Crystal & Symmetry & Case & Functional & Result \\
\hline
TiNb2 & Fd-3m & on the lattice of TiW2 & HISS & mean density of states in a window of roughly ±0.2 eV centred on EF 1.398 states/eV per atom \\
W₃Rh₅ & Amm2, No. 38 & at 1.5 GPa & optB88-vdW & mean density of states in a window of roughly ±0.2 eV centred on EF 0.795 states/eV per atom \\
Pd₂HgCu₃ & P4/mmm, No. 123 & - & optB86b-vdW & mean density of states in a window of roughly ±0.2 eV centred on EF 0.292 states/eV per atom \\
Ta₆GaSi & Pm3̄, No. 200 & - & DFT (LDA) & mean density of states in a window of roughly ±0.2 eV centred on EF 1.207 states/eV per atom \\
Li₂Ni₃Si & R3̄m, No. 166 & - & DFT (r2SCAN) & mean density of states in a window of roughly ±0.2 eV centred on EF 0.434 states/eV per atom \\
LaZnAl & C2/m & - & MS-PBEl & mean density of states in a window of roughly ±0.2 eV centred on EF 0.699 states/eV per atom \\
LaNb2Al4 & I4/mmm & - & optB88-vdW & mean density of states in a window of roughly ±0.2 eV centred on EF 0.852 states/eV per atom \\
C54 TiGe2 & Fddd & +1% biaxial strain in the (001) plane, other dimensions held & HSE03 & mean density of states in a window of roughly ±0.2 eV centred on EF 0.296 states/eV per atom; strain energy 2.209 meV/atom; average in-plane normal stress (+ tensile, − compressive) 2.271 GPa \\